Calculated properties

Q: What does G0W0@ωB97X-D3(BJ)//ωB97X-D3(BJ) give for gaseous NiH(acac) (name: (acetylacetonato)hydridonickel) (remark: not checked against measurements)?
A: The EB of occupied level 25 (numbered from the HOMO, degenerate levels grouped) is 14.9 eV, the EB of occupied level 26 (numbered from the HOMO, degenerate levels grouped) is 15.2 eV, the EB of occupied level 27 (numbered from the HOMO, degenerate levels grouped) is 15.2 eV, the EB of occupied level 28 (numbered from the HOMO, degenerate levels grouped) is 15.5 eV, the EB of occupied level 29 (numbered from the HOMO, degenerate levels grouped) is 15.5 eV and the EB of occupied level 30 (numbered from the HOMO, degenerate levels grouped) is 16.5 eV.

Task: estimate the G0W0@ωB97X-D3(BJ)//ωB97X-D3(BJ) result for gaseous MoO2(acac) (name: (acetylacetonato)dioxomolybdenum) (remark: not checked against measurements).
Answer: EB of occupied level 25 (numbered from the HOMO, degenerate levels grouped) 23.6 eV, EB of occupied level 26 (numbered from the HOMO, degenerate levels grouped) 24.9 eV, EB of occupied level 27 (numbered from the HOMO, degenerate levels grouped) 25.7 eV, EB of occupied level 28 (numbered from the HOMO, degenerate levels grouped) 26.8 eV, EB of occupied level 29 (numbered from the HOMO, degenerate levels grouped) 27.4 eV and EB of occupied level 30 (numbered from the HOMO, degenerate levels grouped) 32.6 eV